Simulation summary

According to DFT (r2SCAN), Ca11Pd4In9 [Cmmm] has a density of states at the Fermi level of 0.57 per eV per atom.

According to DFT (r2SCAN), Sr2Pd2In [Immm] has a density of states at the Fermi level of 0.46 per eV per atom.

At the DFT (r2SCAN) level, Ag₃Ti₃S₈ [R3̄m, #166] shows a density of states at the Fermi level of 0.34 per eV per atom.

According to DFT (r2SCAN), In₂Ga₉Al [P4/mmm, #123] has a density of states at the Fermi level of 0.41 per eV per atom.

According to DFT (r2SCAN), TiCrAl6 [P4/mmm] has a density of states at the Fermi level of 0.30 per eV per atom.

At the DFT (r2SCAN) level, Ba₂Al₃ [C2/c, #15] shows a density of states at the Fermi level of 0.46 per eV per atom.

At the DFT (r2SCAN) level, Ca2Ni3RhGa4 [P-4m2] shows a density of states at the Fermi level of 0.44 per eV per atom.

According to r2SCAN+rVV10, V₃WTe₇Se [R3m, #160] has a density of states at the Fermi level of 0.11 per eV per atom.

According to DFT (r2SCAN), Ca2Pt4CuSn3 [P-4m2] has a density of states at the Fermi level of 0.50 per eV per atom.

At the r2SCAN+rVV10 level, Sb₄As₃Se [Pm, #6] shows a density of states at the Fermi level of 0.36 per eV per atom.

At the DFT (r2SCAN) level, Hf₃Rh₂Sn₃ [P6̄2m, #189] shows a density of states at the Fermi level of 0.47 per eV per atom.

At the DFT (r2SCAN) level, BaSrPd₁₀ [Pmmm, #47] shows a density of states at the Fermi level of 0.88 per eV per atom.

At the DFT (r2SCAN) level, Pd₂Au₃In [Fddd, #70] shows a density of states at the Fermi level of 0.30 per eV per atom.

At the r2SCAN+U+rVV10 level, AgFe₂I₆Cl₂ [P3̄, #147] shows a density of states at the Fermi level of 0.40 per eV per atom.

According to DFT (r2SCAN), La₃RhSn₃ [C2/m, #12] has a density of states at the Fermi level of 0.60 per eV per atom.

According to DFT (r2SCAN), TaFe4Ir [F-43m] has a density of states at the Fermi level of 1.06 per eV per atom.

According to DFT (r2SCAN), Mg₂AuGa₂ [C2/m, #12] has a density of states at the Fermi level of 0.29 per eV per atom.

According to DFT (r2SCAN), La4Al5Br2 [Cmmm] has a density of states at the Fermi level of 0.42 per eV per atom.

At the DFT (r2SCAN) level, La₂Pd₄PtGe₃ [P4̄m2, #115] shows a density of states at the Fermi level of 0.55 per eV per atom.

According to DFT (r2SCAN), Ni₄In₃Ga₂ [C2/m, #12] has a density of states at the Fermi level of 0.39 per eV per atom.

At the DFT (r2SCAN) level, Cr₃PdB₃ [Cmcm, #63] shows a density of states at the Fermi level of 0.35 per eV per atom.

According to DFT (r2SCAN), Zr2Ru5SnSi2 [P4/mbm] has a density of states at the Fermi level of 0.22 per eV per atom.

At the DFT (r2SCAN) level, Ta4V2Si3C3 [C2/c] shows a density of states at the Fermi level of 0.45 per eV per atom.

At the DFT (r2SCAN) level, Ti₃Ir₂Sn₃ [P6̄2m, #189] shows a density of states at the Fermi level of 0.57 per eV per atom.